DFT results

1. NaLiTe (P4/nmm): PBEsol formation enthalpy -0.98 eV per atom
2. iron tungsten silicide FeWSi$_{2}$ (Amm2): MACE-MPA-0 (machine-learned potential) arithmetic mean of the Voigt and Reuss shear moduli 60.21 GPa, Hill-averaged Young's modulus 162.1 GPa, maximum zone-centre phonon frequency ω$_{max}$ of the modelled cell 393.6 cm^-1
3. Ga3AlP2Sb2 (Cm): r2SCAN calculated bandgap 0.42 eV
4. HfTiBC (Pc), SL with (m, n) = (2, 2): PET-MAD-S 1.6 (machine-learned potential) (remark: doubtful: it relaxed to a cell whose proportions differ from the given one's by over 8%) V/N 11.2 A^3/atom
5. HfTiTaNbN$_{4}$ (P2/m), SL with (m, n) = (1, 1): RPBE (remark: doubtful: it includes the strain energy of another functional's geometry) formation enthalpy -1.12 eV per atom
6. manganese disulfide, 2D slab: PBE+D3(BJ) (remark: not the ground state) formation enthalpy -0.63 eV per atom
7. TiVCN (P4/mmm): PBEsol V/N 9.1 A^3/atom
8. CoPdNi (P3m1): r2SCAN total magnetic moment per atom 0.99 μB/atom
9. BaNi$_{2}$AsP (Cmmm), SL with (m, n) = (1, 1): WC calculated bandgap 0.00 eV
10. Mg2SeS (P4/mmm), 1 + 1 superlattice: PBE V/N 19.9 A^3/atom
11. CuGaSeS (I2$_{1}$2$_{1}$2$_{1}$), SL with (m, n) = (3, 3): PBE mean nearest-neighbour (NN) distance of sulfur for a coordination number of 4 2.335 Å
12. magnesium tin selenide MgSnSe$_{2}$ (Pm): SevenNet-l3i5 (machine-learned potential) formation enthalpy -0.72 eV per atom
13. antimony triselenide, 2D slab, 180°-twisted bilayer with Se directly above non-interfacial Se: optB88-vdW ionization potential (IP) 5.53 eV
14. Au2Cu2In3Sn (Pmm2): PBEsol (remark: doubtful: it includes the strain energy of another functional's geometry) formation enthalpy -0.09 eV per atom
15. AlInGaP3 (Pc), 2 + 2 superlattice: GFN1-xTB (tight binding) arithmetic mean of the Voigt and Reuss shear moduli 32.85 GPa, Hill-averaged Young's modulus 85.39 GPa
16. BiSbTe3, sheet, two layers, parallel, Te over Te: LDA ionization potential (IP) 5.17 eV